DFT results

Compound & Space group & System & Theory & Result \\
\hline
SrHf$_2$N$_3$ & C2/m, No. 12 & chlorine incorporated on the nitrogen sublattice (4-fold site), 1/15 substitution & PET-MAD-S 1.6 (machine-learned potential) & substitutional energy 3.28 eV \\
Fe2MnGeN & I4/mcm & - & r2SCAN & net spin moment 1.20 μB per atom \\